DFT results

HSE06 run on 2H-AlN, interstitial carbon atom, charge +3, spin 1/2, about C3v symmetry, nucleus: Al with 3 N at 1.83 to 1.85 Å, 3.86 Å from the atom with the most spin, mean of 3 alike (remark: this charge is never the stable one; a lower, rearranged state exists) finished: quadrupole coupling eQVzz/h of ²⁷Al = 26.7 MHz, field-gradient asymmetry η = 0.13, net spin on the atom (in its Voronoi cell) = 0.007 electrons, net p spin on the atom (in its PAW sphere) = 0.001 electrons, net d spin on the atom (in its PAW sphere) = 0.001 electrons
PBEsol on HSE06 geometries run on corundum (Al2O3), interstitial hydrogen atom complexed with germanium substituting for aluminum, charge -1, spin 1/2, about C3 symmetry, nucleus: Al with 6 O at 1.80 to 1.99 Å, 3.83 Å from the atom with the most spin, mean of 3 alike finished: quadrupole coupling eQVzz/h of ²⁷Al = -4.52 MHz, net spin on the atom (in its Voronoi cell) = 0.002 electrons